DFT results

At the r²SCAN+U shifted to the HSE06 gap level, SrGeVO₅ (C2/c, No. 15) shows a refractive index at 589 nm (perpendicular to the bc plane) of 1.98, a refractive index at 589 nm (along b) of 2.00 and a refractive index at 589 nm (along c) of 2.37.
According to r²SCAN+rVV10, MgNpBr6 (C2/m) has an electrons per atom (filled shells, Np 6d) of 2.2, an electrons per atom (filled shells, Np 5f) of 3.9, a band centre from the valence band top (filled shells, Np 5f) of -0.64 eV, an electrons per atom (filled shells, Br 4p) of 5.4 and a band centre from the valence band top (filled shells, Br 4p) of -1.71 eV.